Calculated properties

When a boron-vacancy complex in diamond cubic Si (charge +1, C3v symmetry, atom: the defect's B, with 3 Si as neighbours) is calculated with r²SCAN, the on-site force constant (stiffest axis, with all other atoms held) is 15.8 eV/Å², the on-site force constant (middle axis, with all other atoms held) is 15.8 eV/Å² and the on-site force constant (softest axis, with all other atoms held) is 5.47 eV/Å².
We ran r²SCAN on Al on Si's site next to interstitial F in 4H-SiC (space group P63mc) (4H polytype, charge 0, Cs symmetry, atom: the defect's Al, with 1 F, 4 C and 3 Si as neighbours) and found that its on-site force constant (stiffest axis, with all other atoms held) is 25.1 eV/Å², its on-site force constant (middle axis, with all other atoms held) is 24.3 eV/Å² and its on-site force constant (softest axis, with all other atoms held) is 19.3 eV/Å².